With PET-OMAD-S (machine-learned potential), we obtain for Pt8Ti (100) in I4/mmm, No. 139 (8.3 Å thick) a specific surface energy of 2.38 J/m^2.

With HISS, we obtain for CaLa4Te5 in I4/mmm, No. 139 a calculated band-gap energy of 0.00 eV.

Calculations on 4H-cadmium(II) bromide with evGW0@PBEsol yield a calculated band-gap energy of 4.63 eV. Measurements on CdBr2 (R-3m) find a band gap of 4.5 eV.

With DFT-PBEsol, we obtain for Ag2CdGeSe2Te2 in Fmm2 a GH of 14.16 GPa, a Hill-averaged Young's modulus of 38.87 GPa, a Voigt-Reuss-Hill Poisson ratio ν_VRH of 0.372, an isotropic aggregate VP of 3.416 km/s, a speed of sound (shear waves, polycrystal) of 1.542 km/s and a θD^el of 169.8 K.

With DFT-HSE06, we obtain for CoIr2 (101) in I4/mmm, No. 139 (10.3 Å thick) a work function φ of 4.67 eV.

With r2SCAN+rVV10+SOC, we obtain for N incorporated on the Se sublattice (site 4 of 4) in Pb5Se7Sn2 in C2/m, No. 12 (1/14 substitution) (remark: doubtful: it includes the strain energy of another functional's geometry) a substitution energy E_sub of 3.35 eV.

With MS-B86bl, we obtain for Mn5Nb6Ru in Immm, No. 71 a calculated band-gap energy of 0.00 eV.

With DFT-r2SCAN, we obtain for Ag2AsBa2Sb (11-20) in P-6m2, No. 187 (4.7 Å thick) a mean distance to the closest neighbouring atom of 2.835 Å, a film thickness t from the outermost nuclear positions of 2.690 Å and a minimum interatomic distance of 2.551 Å.